DFT results

tetragonal ZnHg2Te3 (I-4m2) | PBEsol+D3(BJ) (remark: doubtful: it includes the strain energy of another functional's geometry) | heat of formation: -0.10 eV per atom
rhombohedral Ga3Al5As4P4 (R3m) | r²SCAN (remark: without LO-TO splitting) | highest-frequency Γ mode without LO–TO splitting: 469 cm-1
NaScMnCl6 (P312) | r²SCAN | largest on-site spin moment: 4.565 Bohr magnetons
tetragonal PdAuSn4 (P4/mmm) | LDA | mean density of states in a window of roughly ±0.4 eV centred on EF: 0.478 states/eV per atom
rhombohedral VFeF6 (R-3), (0001) biaxial strain, ε = +2% | r²SCAN (remark: doubtful) | average in-plane normal stress (+ tensile, − compressive): 0.563 GPa
monoclinic Lu2ScCo3C6 (C2) | GGA-PBEsol | mean density of states in a window of roughly ±0.4 eV centred on EF: 0.429 states/eV per atom | Voigt–Reuss–Hill shear modulus: 107.5 GPa | VRH-averaged elastic modulus E: 272.0 GPa | max. Γ phonon freq. (computed cell): 1343 cm-1 | E_mix (ref. ScCoC2 and LuCoC2, both Amm2): 6.427 meV atom⁻¹ | ν (Hill average): 0.265
triclinic Cd2Zn4TeSSe4 (P1) | HISS+SOC | computed bandgap energy: 2.16 eV
orthorhombic SrNiSi3 (Fmm2) | SG4 | mean atomic volume: 16.6 A^3/atom